DFT results

## HF adsorbed on the clean Al(111) surface, undissociated, 0.91 molecules/nm²
rev-vdW-DF2 results
remark: the same calculation in r2SCAN+rVV10 missed its lab check
adsorption energy (negative if bound): -0.16 eV

## Li + K system (two neutral atoms in free space), lab energies for Li on stationary K, classical scattering off the repulsive wall of the lowest electronic state found
scalar-relativistic r²SCAN results
remark: not checked against measurements
nuclear stopping cross section (at 118 eV): 52.5 eV Å²
nuclear stopping cross section (at 353 eV): 68.7 eV Å²
nuclear stopping cross section (at 1178 eV): 85.3 eV Å²
nuclear stopping cross section (at 3533 eV): 83.1 eV Å²

## Σ11(332)[1-10] symmetric tilt GB in fcc Ag
RPBE results
remark: not checked against measurements
work of separation: 0.87 J/m²

## a 4-atom Ru cluster on Rh(111), unreacted with the surface
r²SCAN+rVV10 results
remark: this method missed its lab check; the slab's magnetism may be an artefact; its magnetic state differs between methods
energy of the heaped or upright form less the flat-lying form: 1.38 eV

## 4H-SiC(0001):H (1 H per top Si), etch step (*C)3SiH + CH3(g) → (*C)3Si• + CH4(g) (CH3• taking H), 0.98 nm² slab model
transition-state theory on HSE06-D3(BJ)//r²SCAN+rVV10 with a ωB97M-V cluster correction results
remark: r2SCAN+rVV10 missed its lab check on barriers; on the hexagonally stacked one of this polytype's two terraces; semilocal DFT tends to lower or remove radicals' barriers
log10 of the rate of crossing the barrier in s⁻¹ (from the gas at 1 Torr, per free site, 25 °C): 1.1
log10 of the rate of crossing the barrier in s⁻¹ (from the gas at 1 Torr, per free site, 250 °C): 2.5
log10 of the rate of crossing the barrier in s⁻¹ (from the gas at 1 Torr, per free site, 600 °C): 3.5
log10 of the rate constant of crossing the barrier in s⁻¹ (from the adsorbed state, 25 °C): 7.7

## clean anatase TiO2(101) surface, N atom (in C2H6N; bonded to 2 C, and to Ti of the surface) of the adsorbed product of the step Hf(NMe2)4 → Hf(NMe2)3* + NMe2*, adsorbed at a surface density of 0.86 × 10¹⁴ per cm²
r²SCAN ΔSCF on r²SCAN+rVV10 geometries results
remark: not checked against measurements; the product may have lower forms
core-level N 1s binding-energy shift (relative to N bonded to 2 C and Hf in gaseous Hf(NMe2)4): -0.10 eV
initial-state part of the N 1s shift (relative to N bonded to 2 C and Hf in gaseous Hf(NMe2)4): 1.56 eV
final-state (screening) part of the N 1s shift (relative to N bonded to 2 C and Hf in gaseous Hf(NMe2)4): -1.66 eV

## As + Ta system (two neutral atoms in free space), lowest-energy electronic solution found, vs. two non-interacting atoms
scalar-relativistic MP2 results
remark: not checked against measurements; lacks spin-orbit coupling, which matters here
interaction energy (1.6 Å apart): 9.470 eV
interaction energy (1.8 Å apart): 0.241 eV
interaction energy (2 Å apart): -3.342 eV
interaction energy (2.2 Å apart): -3.816 eV

## tetragonal ordered Ge0.25Si0.75 [P-4m2], Sr dopant on a Si site, ordered alloy, host site 2g (neighbors: 2 × Si, 2 × Ge, ⟨d⟩ = 2.38 Å)
HSE06 results
distance from the Sr atom to its nearest neighbour, Si (charge -2): 2.89 Å
displacement of the Sr atom from the lattice site (charge -2): 1.03 Å